DFT results

InGa in P4/mmm
functional: AM05
DOS within ~0.2 eV of EF: 0.406 states/eV per atom

Sc3Se2S in Immm, +2% uniaxial strain along [001]
functional: DFT (PBEsol)
DOS within ~0.2 eV of EF: 0.533 states/eV per atom
strain energy: 2.175 meV per atom
longitudinal stress in uniaxial tension (+) or compression (−): 1.887 GPa

W3Nb in Ama2
functional: DFT (PBEsol)
remark: doubtful
DOS within ~0.2 eV of EF: 0.672 states/eV per atom

Ta3NbAl4 in Pm
functional: hybrid DFT (HSE06)
DOS within ~0.2 eV of EF: 0.353 states/eV per atom

Sr2RhAuN in P4/mmm
functional: SCAN+rVV10
DOS within ~0.2 eV of EF: 0.404 states/eV per atom

Al4NPBi2 in Pm
functional: TASK
DOS within ~0.2 eV of EF: 0.148 states/eV per atom

WGeSi in I4mm
functional: WC
DOS within ~0.2 eV of EF: 0.154 states/eV per atom
average vF: 4.937 10⁵ m/s

IrPt2Zn in P4/mmm
functional: rMS-RPBEl
DOS within ~0.2 eV of EF: 0.750 states/eV per atom
average vF: 4.540 10⁵ m/s